crystal  system  functional  remark  result
O vacancy with added H and OH near the interface of amorphous SiO2 on monolayer MoS2  depth in a-SiO2 = 1.8 Å, relative to interface 1  r2SCAN+rVV10  one site in one model; a lower structure may be missing; not checked against measurements  passivation reaction energy (negative if exothermic) exchanging atoms with H2 molecules and O2 molecules (Fermi level at mid-gap of monolayer MoS2) -5.47 eV; passivation reaction energy (negative if exothermic) from H2O (Fermi level at mid-gap of monolayer MoS2) -2.99 eV
amorphous indium gallium oxide with an atomic In:Ga ratio of 1:5  O atom (bonded to 4 Ga; 3.13 Å from the defect) at an O vacancy holding two H (charge +2; as one H on metal and a hydroxyl; the missing O was bonded to 3 Ga; nearest metals Ga at 1.9 Å, Ga at 1.9 Å, Ga at 3.1 Å, Ga at 3.8 Å and Ga at 3.9 Å)  r²SCAN  such values missed their lab check; a learned potential made the glass  quadrupole coupling C_Q of ¹⁷O -2.25 MHz; field-gradient asymmetry η 0.57